{"formula": "Pt12AuSb3", "sg": "P4/mmm, #123", "xc": "r²SCAN", "principal EFG component Vzz at the Au site [×10²¹ V/m²]": 6.33, "ηQ(Au)": 0.00, "magnitude of e²qQ/h at the Au site [MHz]": 83.7, "max. NQR freq. (Au) [MHz]": 41.8}
{"formula": "La4ZnGe3", "sg": "Pmm2, #25", "xc": "r²SCAN", "principal EFG component Vzz at the Zn site [×10²¹ V/m²]": 4.26, "ηQ(Zn)": 0.67, "magnitude of e²qQ/h at the Zn site [MHz]": 12.6, "max. NQR freq. (Zn) [MHz]": 3.51}
{"formula": "ScZr3Ti2", "sg": "P-62m, #189", "xc": "r2SCAN + SOC", "magnetocrystalline anisotropy constant [MJ/m³]": -0.070, "magnetocrystalline anisotropy energy [meV per magnetic atom]": -0.029}
{"formula": "Fe73B17Nb10 glass", "xc": "r²SCAN", "remark": "a learned potential made the glass; the density missed its lab check", "Young's modulus E [GPa]": 150.300, "mean coordination by solid-angle shells": 12.295, "mean bond length by solid-angle shells [Å]": 2.531}
{"formula": "K2IrBr2Cl4", "sg": "I4/mmm, #139", "xc": "r2SCAN+rVV10", "density of states at the Fermi energy including spin-orbit interaction [per eV per atom]": 0.09}
{"formula": "Mg3La contact on Ga2AsP(001)", "xc": "r2SCAN with HSE06 band edges", "remark": "this method failed its lab check", "Schottky barrier height for electrons [eV]": 0.63, "Schottky barrier height for holes [eV]": 1.17}
{"formula": "TaV2AuN", "sg": "P4/mmm", "case": "197Au Mössbauer spectrum", "xc": "r²SCAN", "nuclear quadrupole splitting of Au [mm/s]": 1.07, "principal EFG component Vzz at the Au site [×10²¹ V/m²]": 9.84, "ηQ(Au)": 0.41}
{"formula": "MoCrMn4", "sg": "F-43m, #216", "xc": "r2SCAN + SOC", "μ_orb of Cr (spins ∥ [1 0 −0.21]) [μ_B]": -0.026, "μ_orb of Mn (spins ∥ [1 0 −0.21]) [μ_B]": 0.013, "orbital magnetic moment of manganese with spins along the b axis [μ_B]": 0.008}